DFT results

| compound | symmetry | system | functional | result |
|---|---|---|---|---|
| Sc3Pd4Si4 | Immm, orthorhombic | - | DFT (r2SCAN) | imaginary part of the interband dielectric function at 3 eV 13; imaginary part of the interband dielectric function at 5 eV 8.2 |
| RbEr(SeO3)Cl2 | P21/c | - | DFT (r2SCAN) | valence-band separation Ev1 − Ev2 0.00 eV |
| Cu3Au-type Pt3Pb | - | - | DFT (r2SCAN) | 5d-projected local density of states at the Fermi level per eV per platinum atom 0.36; 6s-projected local density of states at the Fermi level per eV per lead atom 0.003; 6p-projected local density of states at the Fermi level per eV per lead atom 0.056 |
| SrAgCrF6 | P21/c | - | hybrid DFT (HSE06) | largest sphere-integrated Cr moment magnitude 2.41 μB |
| K2AgSn3S8 | R3m, rhombohedral | 119Sn Mössbauer spectrum | r2SCAN+rVV10 | Sn Mössbauer isomer shift with respect to CaSnO3 or SnO2 1.10 mm/s; Sn Mössbauer ΔEQ -0.41 mm/s; main component Vzz of the EFG tensor at Sn 4.99 ×10²¹ V/m²; quadrupole asymmetry parameter for tin 0.07 |
| SrMg10Ag2 | Fmmm | - | DFT (r2SCAN) | real relative permittivity (n² − k²) at 633 nm -20; Im(ε) at 633 nm 14 |
| HfRhPtGa | I-4m2 | - | DFT (r2SCAN) | plasma frequency 2.53 eV; rms electron group velocity at EF 5.71 ×10⁵ m/s; figure of merit ρ0λ 46.3 ×10⁻¹⁶ Ω m²; smallest intraband plasma frequency 1.96 eV; max. plasma freq. 3.39 eV; product of bulk resistivity and mean free path (ρ0λ) along the optimal axis 28.4 ×10⁻¹⁶ Ω m² |
| RhAg2Au8 | C2/m, monoclinic | - | DFT (r2SCAN) | avg. Bader charge (Rh) 0.06 e; avg. Bader charge (Ag) 0.28 e; avg. Bader charge (Au) -0.08 e |
| AsP3 | Pm, monoclinic | - | r2SCAN with spin–orbit coupling | energy separation of the spin-split valence bands 4 meV; spin-orbit-induced spin splitting in the conduction band 0.00 meV; CB spin-splitting coefficient α 0.19 eV Å |
| ZrPd6Cu | P4/mmm | - | DFT (r2SCAN) | avg. Bader charge (Zr) 1.83 e; avg. Bader charge (Pd) -0.35 e; avg. Bader charge (Cu) 0.28 e |
| La2NiPt6Ge | C2/m, monoclinic | - | DFT (r2SCAN) | avg. Bader charge (La) 1.77 e; avg. Bader charge (Ni) 0.14 e; avg. Bader charge (Pt) -0.71 e; avg. Bader charge (Ge) 0.57 e |
| C14H2F10N2 | P2_1/c, monoclinic | - | r2SCAN+rVV10 | magnitude of the N quadrupole coupling constant 5.10 MHz; N NQR frequency ν_NQR (highest line) 3.92 MHz |
| YAu5 | P-62m, hexagonal | - | DFT (r2SCAN) | shortest Au–Au bond length 2.96 angstrom; first-neighbor distance r(Y–Au) 2.97 angstrom |
| CaSn(AsO4)2 | C2/m, monoclinic | - | DFT (r2SCAN) | shear modulus G 42.9 GPa; E 105 GPa; Poisson's ratio 0.23; density 4.46 g/cm^3; bulk modulus under hydrostatic loading 54.3 GPa; A^U 1.3 |
| C14H14O2S2 | C2/c, monoclinic | - | r2SCAN+rVV10 | number of electrons in occupied 3p states per S atom 4.0; band center ε_3p − E_VBM of occupied S states -2.75 eV |
| LiSrIrH6 | F-43m | - | DFT (r2SCAN) | H NQR frequency ν_NQR (highest line) 0.065 MHz |